{"formula": "Mg-ZIF (2-CH3, 4-F, 5-F)", "xc": "PBE-D4", "bulk modulus [GPa]": 3.72, "static dielectric constant (k value)": 2.04, "Di [Å]": 10.8}
{"formula": "SiO2 zeolite TON with 10 bridging CF2 groups", "xc": "PBE-D4", "bulk modulus [GPa]": 45.6, "static dielectric constant (k value)": 3.95, "−ΔE_ads(H2O) [kJ/mol]": 27.9}
{"formula": "ATO-type SiGeO4 with 10 CF2 bridges", "xc": "PBE-D4", "bulk modulus [GPa]": 40.2, "static dielectric constant (k value)": 4.41, "ρ_calc [g/cc]": 2.70}